{"formula": "Ho-211 (BaHo2CuO5)", "xc": "r²SCAN", "electron DOS effective mass [m_0]": 12, "300 K effective density of conduction-band states NC [cm^-3]": 1e+21, "CB1–CB2 separation within the CBM spin channel [eV]": 0.00, "effective mass of holes [m_0]": 16, "hole DOS effective mass [m_0]": 13, "effective DOS Nv (T = 300 K) [cm^-3]": 1.2e+21}
{"formula": "Mg4Ag5", "sg": "P63/mcm, hexagonal", "xc": "r²SCAN", "occupation n_4d per Ag atom": 9.9, "occupied Ag 4d band center relative to the Fermi level [eV]": -5.19}
{"formula": "Cs2CrCl4F2", "sg": "C2/m, monoclinic", "xc": "HSE", "maximum absolute site-projected moment within Cr spheres [μB]": 1.68}
{"formula": "C26H24CuN6O6", "sg": "P-1, triclinic", "xc": "HSE", "computed electronic band gap [eV]": 3.75}
{"formula": "ZrTiGe2Te2", "sg": "P4mm, tetragonal", "xc": "r2SCAN+rVV10", "rigidity modulus [GPa]": 40.7, "Young's modulus [GPa]": 96.3, "Poisson ratio": 0.18, "mass per unit volume [g/cm3]": 6.83, "K [GPa]": 32.3, "universal anisotropy index A^U": 4.1}
{"formula": "Na2UO4", "sg": "Pbca, orthorhombic", "xc": "r2SCAN shifted to the HSE06 gap+SOC", "direct absorption edge (α = 1 μm⁻¹) [eV]": 3.76, "computed onset–gap separation (E_onset − E_gap) [eV]": 0.15, "direct absorption edge (α = 10 μm⁻¹) [eV]": 4.58, "α_direct at λ = 589 nm [per μm]": 0.00, "ideal solar conversion efficiency of a 0.5 micron thick PV cell without phonon-assisted absorption [%]": 0.4}
{"formula": "Sm3TiSb5", "sg": "P63/mcm", "xc": "r2SCAN+rVV10", "ΔEf [eV atom⁻¹]": -1.07}
{"formula": "YAg6Al6", "sg": "Immm, orthorhombic", "xc": "r²SCAN", "stiffness coefficient c11 [GPa]": 144, "stiffness coefficient c12 [GPa]": 67.9, "stiffness coefficient c13 [GPa]": 69.7, "stiffness coefficient c22 [GPa]": 201, "stiffness coefficient c23 [GPa]": 51.9, "stiffness coefficient c33 [GPa]": 173}
{"formula": "CoNiCuGe2", "sg": "Pmma, orthorhombic", "xc": "r²SCAN", "density of states at the Fermi level [per eV per atom]": 0.41}
{"formula": "MgCdNp2O8", "sg": "Cmmm, orthorhombic", "xc": "r²SCAN", "electron DOS effective mass [m_0]": 5.2, "300 K effective density of conduction-band states NC [cm^-3]": 3e+20, "CB1–CB2 separation within the CBM spin channel [eV]": 0.00, "effective mass of holes [m_0]": 40, "hole DOS effective mass [m_0]": 20, "effective DOS Nv (T = 300 K) [cm^-3]": 2.3e+21}
{"formula": "CrRhTaO6", "sg": "P42nm, tetragonal", "xc": "r2SCAN+U", "Cr spin moment magnitude (with SOC) [μB]": 2.25, "Rh spin moment magnitude (with SOC) [μB]": 0.34, "total ms (with SOC) [μB per formula unit]": 2.00}
{"formula": "Ca2InSn3", "sg": "Cmmm", "xc": "r²SCAN", "occupation n_5s per In atom": 1.5, "occupied In 5s band center relative to the Fermi level [eV]": -4.84, "occupation n_5p per In atom": 2.0, "occupied In 5p band center relative to the Fermi level [eV]": -3.22, "occupation n_5s per Sn atom": 1.6, "occupied Sn 5s band center relative to the Fermi level [eV]": -6.97}
{"formula": "PtGeSe4", "sg": "C2/m, monoclinic", "xc": "r2SCAN+rVV10", "hole DOS effective mass [m_0]": 1.1, "effective DOS Nv (T = 300 K) [cm^-3]": 2.8e+19, "energy separation between the two highest valence bands [eV]": 0.45}
{"formula": "LaIrSi3", "sg": "I4mm, tetragonal", "xc": "r²SCAN", "rigidity modulus [GPa]": 72.3, "Young's modulus [GPa]": 183, "Poisson ratio": 0.26, "mass per unit volume [g/cm3]": 7.60, "K [GPa]": 129, "universal anisotropy index A^U": 0.02}
{"formula": "Sn5BiSb4", "sg": "I4/mmm", "xc": "r2SCAN+rVV10", "ρλ product along the least favorable axis [×10⁻¹⁶ Ω m²]": 11.0}
{"formula": "LuBiV2O8", "sg": "I-4m2, tetragonal", "xc": "r²SCAN", "modulus of the bismuth nuclear quadrupole coupling e²Qq/h [MHz]": 135, "max. NQR freq. (Bi) [MHz]": 22.4}
{"formula": "SrNb6Sn6", "sg": "P6/mmm, hexagonal", "xc": "r²SCAN", "ratio of absorption cross-section to particle volume for a small sphere suspended in water at wavelengths of 400 to 700 nm [μm²/μm³]": 14, "ratio of absorption cross-section to particle volume for a small sphere suspended in water at wavelengths of 700 to 1350 nm [μm²/μm³]": 5.4}
{"formula": "Y3Mg3RhPtCu", "sg": "P-6, hexagonal", "xc": "r²SCAN", "DOS at EF with SOC [per eV per atom]": 0.74, "cohesive energy with SOC [eV atom⁻¹]": 4.14}
{"formula": "LaIr2In5", "sg": "Immm, orthorhombic", "xc": "r²SCAN", "interband contribution to ε2 at 0.5 eV": 40, "interband contribution to ε2 at 0.75 eV": 41, "interband contribution to ε2 at 1 eV": 36, "interband contribution to ε2 at 1.25 eV": 30, "interband contribution to ε2 at 1.5 eV": 22, "interband contribution to ε2 at 2 eV": 18}
{"formula": "Tl2NiAs2O6", "sg": "P-1, triclinic", "xc": "r2SCAN+U+rVV10", "energy above hull (E_hull) [meV per atom]": 168, "mass per unit volume [g/cm3]": 6.51, "energy of formation including the spin-orbit interaction [eV atom⁻¹]": -1.099}
{"formula": "AgGa5Te8", "sg": "C2", "xc": "HSE", "computed electronic band gap [eV]": 0.73}
{"formula": "LiMg4PdAu2", "sg": "R-3m, rhombohedral", "xc": "r²SCAN", "unscreened Drude plasma frequency ħω_p [eV]": 6.07, "lowest bare plasma energy over all polarisations [eV]": 5.26, "lowest volume plasmon energy Ep [eV]": 8.54, "quasi-static Q_LSPR (−ε1/ε2) at 633 nm": 1.9, "solar absorptance at zero transmittance [%]": 23, "T_lum (film thickness 10 nm) [%]": 42}
{"formula": "NiPd6Ga", "sg": "Cmmm, orthorhombic", "xc": "r²SCAN", "rigidity modulus [GPa]": 48.4, "Young's modulus [GPa]": 132, "Poisson ratio": 0.37, "mass per unit volume [g/cm3]": 11, "K [GPa]": 168, "universal anisotropy index A^U": 1.3}
{"formula": "SrCu2SiS4", "sg": "I222, orthorhombic", "xc": "r²SCAN", "hole effective mass along the b axis [m_0]": 0.39, "hole effective mass along the c axis [m_0]": 0.59, "effective mass of holes in the a direction [m_0]": 0.66}